Computed values

When CaAl$_2$Si$_2$ in P-3m1 is calculated with r²SCAN, the orientation-averaged linear CTE (1000 K) is 12.0 ppm/K.

When Pd$_3$In$_7$ in Im-3m is calculated with r²SCAN, the orientation-averaged linear CTE (1000 K) is 14.8 ppm/K.

We ran r²SCAN on BN in F-43m and found that its orientation-averaged linear CTE (200 K) is 0.6 ppm/K, its orientation-averaged linear CTE (300 K) is 1.8 ppm/K, its orientation-averaged linear CTE (400 K) is 2.9 ppm/K, its orientation-averaged linear CTE (500 K) is 3.7 ppm/K, its orientation-averaged linear CTE (700 K) is 4.7 ppm/K and its orientation-averaged linear CTE (1000 K) is 5.4 ppm/K. Measurements on it find a linear thermal expansion coefficient of 1.15 10⁻⁶/K (cubic, 298 K).

When LaCuO3 in R-3c is calculated with r²SCAN, the orientation-averaged linear CTE (100 K) is 4.7 ppm/K, the orientation-averaged linear CTE (200 K) is 8.2 ppm/K, the orientation-averaged linear CTE (300 K) is 9.9 ppm/K, the orientation-averaged linear CTE (400 K) is 10.7 ppm/K, the orientation-averaged linear CTE (500 K) is 11.1 ppm/K and the orientation-averaged linear CTE (700 K) is 11.5 ppm/K.

We ran r²SCAN on wolframite-type GaTaO$_4$ and found that its orientation-averaged linear CTE (100 K) is 1.6 ppm/K, its orientation-averaged linear CTE (200 K) is 3.7 ppm/K, its orientation-averaged linear CTE (300 K) is 5.0 ppm/K, its orientation-averaged linear CTE (400 K) is 5.8 ppm/K, its orientation-averaged linear CTE (500 K) is 6.2 ppm/K and its orientation-averaged linear CTE (700 K) is 6.6 ppm/K.

We ran r²SCAN on cubic ScN and found that its orientation-averaged linear CTE (1000 K) is 9.8 ppm/K and its orientation-averaged linear CTE (1300 K) is 9.9 ppm/K.

When ordered In$_{0.5}$Ga$_{0.5}$N in Pmc2$_1$ is calculated with r²SCAN, the orientation-averaged linear CTE (100 K) is 0.8 ppm/K, the orientation-averaged linear CTE (200 K) is 2.7 ppm/K, the orientation-averaged linear CTE (300 K) is 4.1 ppm/K, the orientation-averaged linear CTE (400 K) is 4.9 ppm/K, the orientation-averaged linear CTE (500 K) is 5.3 ppm/K and the orientation-averaged linear CTE (700 K) is 5.8 ppm/K.

When Mn$_3$InC in Pm-3m is calculated with r²SCAN, the orientation-averaged linear CTE (100 K) is 5.9 ppm/K, the orientation-averaged linear CTE (200 K) is 9.0 ppm/K, the orientation-averaged linear CTE (300 K) is 10.3 ppm/K, the orientation-averaged linear CTE (400 K) is 10.9 ppm/K, the orientation-averaged linear CTE (500 K) is 11.2 ppm/K and the orientation-averaged linear CTE (700 K) is 11.5 ppm/K.

When α-Al$_2$O$_3$ in R-3c is calculated with r²SCAN, the orientation-averaged linear CTE (100 K) is 0.9 ppm/K, the orientation-averaged linear CTE (200 K) is 3.6 ppm/K, the orientation-averaged linear CTE (300 K) is 5.6 ppm/K, the orientation-averaged linear CTE (400 K) is 6.8 ppm/K, the orientation-averaged linear CTE (500 K) is 7.4 ppm/K and the orientation-averaged linear CTE (700 K) is 8.1 ppm/K. Measurements on it find a linear thermal expansion coefficient of 7.5 10⁻⁶/K (α, mean up to 1000 C).

When HfCuSiAs in P4/nmm is calculated with r²SCAN, the orientation-averaged linear CTE (1000 K) is 11.6 ppm/K and the orientation-averaged linear CTE (1300 K) is 11.7 ppm/K.

When Mn3Pd5 in Cmmm is calculated with r²SCAN, the orientation-averaged linear CTE (100 K) is 9.3 ppm/K, the orientation-averaged linear CTE (200 K) is 12.4 ppm/K, the orientation-averaged linear CTE (300 K) is 13.1 ppm/K, the orientation-averaged linear CTE (400 K) is 13.4 ppm/K, the orientation-averaged linear CTE (500 K) is 13.5 ppm/K and the orientation-averaged linear CTE (700 K) is 13.6 ppm/K.

We ran r²SCAN on rock-salt CaO in Fm-3m and found that its orientation-averaged linear CTE (1000 K) is 13.4 ppm/K and its orientation-averaged linear CTE (1300 K) is 13.5 ppm/K.

We ran r²SCAN on Fe$_3$Al$_2$Si$_4$ in Cmcm and found that its orientation-averaged linear CTE (100 K) is 3.1 ppm/K, its orientation-averaged linear CTE (200 K) is 6.9 ppm/K, its orientation-averaged linear CTE (300 K) is 8.4 ppm/K, its orientation-averaged linear CTE (400 K) is 9.1 ppm/K, its orientation-averaged linear CTE (500 K) is 9.5 ppm/K and its orientation-averaged linear CTE (700 K) is 9.9 ppm/K.

We ran r²SCAN on YNiIn2 in Cmcm and found that its orientation-averaged linear CTE (100 K) is 10.4 ppm/K, its orientation-averaged linear CTE (200 K) is 12.9 ppm/K, its orientation-averaged linear CTE (300 K) is 13.5 ppm/K, its orientation-averaged linear CTE (400 K) is 13.7 ppm/K, its orientation-averaged linear CTE (500 K) is 13.8 ppm/K and its orientation-averaged linear CTE (700 K) is 13.9 ppm/K.